With RPBE, we obtain for a single Ti adatom on Ru(0001), with a full layer of H in fcc hollows (remark: the same calculation in r2SCAN+rVV10 missed its lab check on metal adatoms) an adsorption energy from the free atom (negative if bound) of -4.655 eV. Calculations on a single adatom of Ru on Cu(100) with one quarter of its top-layer sites taken by Mo with RPBE (remark: the same calculation in r2SCAN+rVV10 missed its lab check on metal adatoms; the added element's arrangement is assumed) yield an adsorption energy from the free atom (negative if bound) of -5.013 eV.